Calculated properties

1. (11-1)-oriented Fe2K4Cs2O5 surface (C2/m), Cs termination above K: r²SCAN+U μ_loc (topmost Fe atoms) 3.22 μB
2. (10-10)-oriented Ga2Rh3Ni surface (P-3m1), half a plane of NiRh termination above RhGa: r²SCAN μ_loc (topmost Ni atoms) 1.05 μB, μ_loc (topmost Rh atoms) 0.38 μB
3. (010)-oriented C10H12Co2N2O10 surface (P21/c), half a plane of H termination above half a plane of CN, half a plane of CH, half a plane of CH, H, half a plane of CN, H, C, O, O, half a plane of H and C: r²SCAN+rVV10 μ_loc (topmost Co atoms) 2.55 μB
4. (10-10)-oriented InMnO3 surface (P63/mmc), MnO2 termination above In2O2: r²SCAN+U μ_loc (topmost Mn atoms) 3.21 μB
5. (10-11)-oriented IrLa6O12 surface (R-3), O termination above LaO: r²SCAN μ_loc (topmost Ir atoms) 1.16 μB
6. GeV4S8 (F-43m), (100) surface, ending in 2 S over 2 S and 2 V: r²SCAN μ_loc (topmost V atoms) 1.31 μB
7. (10-10)-oriented SnGa2Co2 surface (P-3m1), half a plane of Sn termination above CoGa: r²SCAN μ_loc (topmost Co atoms) 1.44 μB
8. La4Ti5Si4O22 (C2/m), (010) surface, ending in half a plane of Ti2O12 over La4Ti3Si4O10: r²SCAN+U μ_loc (topmost Ti atoms) 0.48 μB
9. MnNi5 (Cmmm), (131) surface, ending in MnNi5 over MnNi5: r²SCAN μ_loc (topmost Ni atoms) 0.81 μB, μ_loc (topmost Mn atoms) 3.83 μB
10. (112)-oriented AlGaFe6 surface (P4/mmm), AlGaFe6 termination above AlGaFe6: r²SCAN μ_loc (topmost Fe atoms) 2.81 μB
11. URhGa5 (P4/mmm), (112) surface, ending in 2 Ga over URhGa: r²SCAN μ_loc (topmost U atoms) 2.41 μB
12. (20-1)-oriented Cu3AgF6 surface (C2/m), 2 F termination above F, pattern: 2 of 2 that end so: r²SCAN μ_loc (topmost Cu atoms) 0.53 μB
13. (010)-oriented Ru2Y7Te2 surface (Imm2), half a plane of YTe2 termination above Y: r²SCAN μ_loc (topmost Y atoms) 0.23 μB
14. Sr2RuIrO6 (R-3), (10-11) surface, ending in half a plane of Ru over O: r²SCAN μ_loc (topmost Ru atoms) 0.47 μB, μ_loc (topmost Ir atoms) 0.28 μB
15. CaNi3 (R-3m), (0001) surface, ending in half a plane of Ni over Ca: r²SCAN μ_loc (topmost Ni atoms) 0.54 μB
16. (111)-oriented Gd2BaO4 surface (Fd-3m), half a plane of Gd termination above Ba: r²SCAN μ_loc (topmost Gd atoms) 6.72 μB
17. Rb2PuO2Cl4 (C2/m), (110) surface, ending in Cl over Rb: r²SCAN+rVV10 μ_loc (topmost Pu atoms) 1.63 μB
18. (100)-oriented SnCoY surface (Pnma), Y termination above Co: r²SCAN μ_loc (topmost Co atoms) 1.63 μB
19. (010)-oriented MnNaF4 surface (P21/c), F termination above F: r²SCAN+U μ_loc (topmost Mn atoms) 3.20 μB
20. (001)-oriented Sc2Sb surface (P4/nmm), Sc termination above Sb: r²SCAN μ_loc (topmost Sc atoms) 0.20 μB
21. (001)-oriented AuCoSr2N surface (P4/mmm), half a plane of CoAu termination above Sr2N: r²SCAN μ_loc (topmost Co atoms) 1.80 μB
22. (100)-oriented C8H6Br2Cl2CuN4 surface (P21/c), Br termination above Cl: r²SCAN+rVV10 μ_loc (topmost Cu atoms) 0.55 μB
23. Ba3YMnS6 (R-3c), (11-20) surface, ending in 2 Ba over 2 S: r²SCAN+rVV10 μ_loc (topmost Mn atoms) 3.73 μB
24. (211)-oriented MgCe surface (P4/mmm), MgCe termination above MgCe: r²SCAN μ_loc (topmost Ce atoms) 1.34 μB
25. (102)-oriented C16H12NiO12 surface (P-1), H termination above half a plane of H, O, O and CO2: r²SCAN+rVV10 μ_loc (topmost Ni atoms) 1.68 μB
26. SmFe3(BO3)4 (R32), (01-12) surface, ending in half a plane of O over FeB, half a plane of O and O: r²SCAN+U (remark: 4f moments left out) μ_loc (topmost Fe atoms) 3.80 μB
27. (100)-oriented TiLuSi surface (P4/nmm), TiLuSi termination above TiLuSi: r²SCAN μ_loc (topmost Ti atoms) 0.82 μB
28. GdAg2Si2 (I4/mmm), (001) surface, ending in half a plane of Ag over Si: r²SCAN μ_loc (topmost Gd atoms) 7.10 μB
29. Ni (Fm-3m), (110) surface, ending in Ni over Ni: r²SCAN μ_loc (topmost Ni atoms) 0.91 μB
30. BiMnSnO6 (P42nm), (100) surface, ending in O over 2 O, BiMnSn, 2 O, O, O and 2 O: r²SCAN μ_loc (topmost Mn atoms) 1.76 μB
31. (110)-oriented CoFe3 surface (Cmcm), FeCo termination above 2 Fe: r²SCAN μ_loc (topmost Fe atoms) 3.05 μB, μ_loc (topmost Co atoms) 1.99 μB
32. Ba2NiOsO6 (Fm-3m), (111) surface, ending in half a plane of Ni over BaO3: r²SCAN μ_loc (topmost Ni atoms) 1.41 μB, μ_loc (topmost Os atoms) 0.72 μB